DFT results

At the DFT-HSE06 level, VCoGe (Pnma) shows a near-Fermi-level density of states (DOS, window half-width ≈ 0.4 eV) of 0.298 states/eV per atom. At the MVS level, Ba₂LaTi₂O₇ (I4/mmm) shows a near-Fermi-level density of states (DOS, window half-width ≈ 0.4 eV) of 0.309 states/eV per atom.